{"formula": "bare Co(0001) surface", "case": "surface Co atom (bonded to 9 Co, and to 2 F of the adsorbate; 0.1 Å above the adsorbate-free surface's top heavy atom) beside reacted F2 (split into 2 × F (on Co)), 1.19 nm⁻² coverage", "xc": "PBEsol ΔSCF on r²SCAN+rVV10 geometries", "remark": "its lab check passed, but had no case like this; other products may be lower; about the mean of a spin-split line", "Co 2p3/2 BE shift from the substrate signal [eV]": -0.21}
{"formula": "bare CoSi2(111), ending in a Si-Co-Si trilayer", "case": "surface Co atom (bonded to 7 Si, and to Al of the adsorbate; 0.6 Å below the adsorbate-free surface's top heavy atom; one of 3 alike) beside reacted AlMe3 (split into CH3Al (on Co and Si) and 2 × CH3 (on Si)), coverage 0.91 per nm²", "xc": "PBEsol ΔSCF on r²SCAN+rVV10 geometries", "remark": "its lab check passed, but had no case like this; other products may be lower", "Co 2p3/2 BE shift from the substrate signal [eV]": -0.31}